First-principles data

WCl6 adsorbed on hydroxylated monoclinic HfO2(-111), with 2.3 terminal OH and 2.3 bridging OH per nm², coverage 0.76 per nm², intact
functional: RPBE-D3//r2SCAN+rVV10
remark: not checked against measurements; at best metastable, as a reacted form is lower in r2SCAN+rVV10; a bond of the surface opens
adsorption energy (negative if bound): -0.66 eV

methylated amorphous SiO2 (a model of SiOCH), with 2.8 Si-CH3 and 1.4 OH per nm², reaction C4H12NSi* + H2O → C4H13NOSi + H* at a full inhibitor layer of bis(dimethylamino)dimethylsilane (bound by SiMe2(NMe2)2 + H* → SiC4H12N* + C2H7N; 0.7 per nm²), 1.45 nm² cell
functional: r2SCAN+rVV10
remark: this method missed its lab check on layers' densities and losses; one patch of a glass that a learned potential made; the slab may have a lower form
activation barrier (from the adsorbed state): 1.59 eV
transition-state energy (relative to the separated reactants): 1.25 eV
reaction energy (from the separated reactants to the adsorbed products): -0.25 eV
reaction energy (from the separated reactants to the separated products): 0.60 eV
desorption energy of the gaseous product: 0.85 eV

clean Cu(111), isopropoxodimethylaluminium adsorbed on a full inhibitor layer of acetylacetone (enol) (bound by Hacac → C5H7O2* + ½ H2; 2.7 per nm²), 1.48 nm² supercell, gas pressure 10 Pa
functional: transition-state theory on r2SCAN+rVV10
remark: not checked against measurements; the inhibitors move aside, over an unknown barrier; with estimated vibrations
log10 of the equilibrium fractional coverage by the intact molecule, ignoring reactions (250 °C): -1.3

clean (111) facet of Cu2O, ordered monolayer of the alcohol C4H10O (R-OH → RO* + H*, R = butyl, H* on a surface anion), molecular coverage 3.23 nm⁻², 1 per periodic cell
functional: rev-vdW-DF2
remark: a non-stoichiometric surface may be more stable; protons moved, so the layer isn't quite the equation's product; includes a rearrangement of the surface
number of gauche bonds in the tails: 0 per cell
mean number of bonds to the surface: 1 per molecule
bond length from the molecule's O to the surface's Cu: 1.95 Å

the 180° domain wall on (11-20) in wurtzite Al0.750Sc0.125Y0.125N, the armchair inversion boundary, one random arrangement of 240 sites
functional: HSE06 on r2SCAN+rVV10 geometries
remark: not checked against measurements
wall energy: 227 mJ/m²
mean barrier for the wall to move one step, held flat: 204 mJ/m²

clean W(110), reaction Mo(cht)(CO)3 → C10H7MoO3* + H* (by C-H scission; Mo(cht)(CO)3 = tricarbonyl(cycloheptatriene)molybdenum) at a full inhibitor layer of acetic acid (bound by AcOH → C2H3O2* + ½ H2; 7.4 per nm²), 1.48 nm² supercell, gas pressure 10 Pa
functional: transition-state theory on r2SCAN+rVV10
remark: not checked against measurements; from a constrained structure, not a true saddle; the inhibitors move aside, over an unknown barrier; with estimated vibrations
log10 of the prefactor of the reaction from the adsorbed state in s⁻¹ (250 °C): 9.4
log10 of the rate constant of the reaction from the adsorbed state in s⁻¹ (250 °C): -57.0

amorphous mixed oxide of indium, gallium and zinc in the atomic proportions 1:4:1, Zn atom (neighbours O at 1.82, 1.97 and 1.99 Å; nearest metal Zn at 2.78 Å; 2.02 Å from the defect) at an O vacancy (charge +1; the missing O was bonded to 1 Ga and 2 Zn; nearest metals Ga at 1.8 Å, Zn at 2.0 Å, Zn at 2.3 Å, Ga at 3.2 Å and Ga at 3.5 Å)
functional: LAK on r2SCAN geometries
remark: a learned potential made the glass; this form is never the stable one in HSE06
net s spin on the atom (in its PAW sphere): 0.010 electrons
net p spin on the atom (in its PAW sphere): 0.017 electrons
net d spin on the atom (in its PAW sphere): 0.016 electrons

dissociation of Al(N(CH3)2)3Cl* into Al(N(CH3)2)3* and Cl* on Al-terminated θ-CuAl2(001)
functional: harmonic transition-state theory on optB88-vdW//rev-vdW-DF2
remark: the same calculation in rev-vdW-DF2 missed its lab check on barriers
log10 of the forward rate constant in s⁻¹ (200 °C): 4.2
log10 of the forward rate constant in s⁻¹ (300 °C): 5.8
log10 of the forward rate constant in s⁻¹ (400 °C): 7.0
log10 of the backward rate constant in s⁻¹ (300 °C, per site at unit coverages): 6.2

reaction Ti(CH3CH(CH3)O)2* + H* → Ti(CH3CH(CH3)O)* + CH3CH(CH3)OH* on Al-terminated Al3Ti(110)
functional: harmonic transition-state theory on r2SCAN+rVV10//rev-vdW-DF2
remark: the same calculation in rev-vdW-DF2 missed its lab check on barriers; may include the slab's own magnetism; the saddle is only one stage's, and another may be higher; DFT didn't follow the whole path
log10 of the forward rate constant in s⁻¹ (200 °C, per site at unit coverages): -11.2
log10 of the forward rate constant in s⁻¹ (300 °C, per site at unit coverages): -6.9
log10 of the forward rate constant in s⁻¹ (400 °C, per site at unit coverages): -3.9

the gas-phase dissociation HfFCl⁺ → HfF + Cl⁺
functional: ωB97M-V//ωB97X-D3(BJ)
remark: not checked against measurements
dissociation energy at 0 K: 10.35 eV

P at the fcc Ir Σ5 (310)[001] symmetric tilt GB, one solute per 0.94 nm² of boundary area
functional: PBEsol
remark: the same calculation in r2SCAN missed its lab check
segregation energy from a substitutional site in bulk Ir (negative if bound) (most stable site): -2.26 eV

Sb-doped β-Ga2O3 (C2/m, 4.17% of Ga sites substituted, 1.6×10²¹ cm⁻³), periodic supercell, dopant charge state q = 0, site next to 6 O, undoped r2SCAN cell parameters, site point group m, SOC not included
functional: LAK on r2SCAN geometries
remark: not checked against measurements; another form is close in energy, and other methods may prefer it; the conduction band edge is ill-defined
shift on doping of the lowest level into which the conduction band edge splits: -1.135 eV
spectral weight of the lowest level into which the conduction band edge splits: 45 %
shift on doping of the second-lowest level into which the conduction band edge splits: 0.605 eV
spectral weight of the second-lowest level into which the conduction band edge splits: 54 %